{"compound": "fluorinated monoclinic HfO2(001), with 7.6 bridging F per nm²", "system": "surface O atom (bonded to 2 Hf, and to Hf of the adsorbate; 0.1 Å below the adsorbate-free surface's top heavy atom) beside intact adsorbed HfCp(NMe2)3, coverage 0.95 per nm²", "method": "r²SCAN+rVV10", "remark": "one of several forms of this termination; the surface is metastable, as it has a lower form", "length of the shortest oxygen–hafnium bond [angstrom]": 2.06, "distance from O to its farthest bonded Hf neighbor [angstrom]": 2.07, "d(O–Hf_ads) [angstrom]": 2.24}